When the (100) surface of PdNi (C2/m) (17.4 Å film) is calculated with DFT-PBE, the mean distance to the nearest neighbour is 2.543 Å, the distance between the film's outermost nuclei is 15.36 Å and the shortest distance between two atoms is 2.458 Å. We ran PET-OMAD-S (machine-learned potential) on phosphorus on the selenium site in rhombohedral ordered Cd0.75Hg0.25Se0.25Te0.75 (R3m, No. 160) (site fraction 1/4) and found that its substitution energy is 1.27 eV.